First-principles data

| Compound | Symmetry | Method | Lowest optical phonon at the zone centre (negative if imaginary) [cm⁻¹] |
|---|---|---|---|
| AsSeI | P3m1 | r2SCAN+D3(BJ) | 73.15 |